CsNbWO6 (Imma, no. 74) by r2SCAN shifted to the HSE06 gap -> RI at 589 nm (along a) 2.26, refractive index at 589 nm for light polarized along b 2.31, refractive index along the c axis at 589 nm 2.29
V3Mn8Ga (P3m1) by DFT-r2SCAN -> rigidity modulus 65.7 GPa, Young's modulus (Y) 152 GPa, Poisson's ratio ν 0.16, calculated density 6.91 g/cm3, B 72.4 GPa, universal anisotropy factor A_U 0.31
BaGeSe3 (Cmce, no. 64) by r2SCAN+rVV10 -> centre of gravity of the occupied Se 4p states with respect to the top of the valence band -1.99 eV
CmIr2 (Fd-3m, no. 227) by DFT-r2SCAN -> reflectance at 450 nm 63 %, reflectance at 550 nm 64 %, reflectance at 633 nm 68 %, reflectance at 650 nm 67 %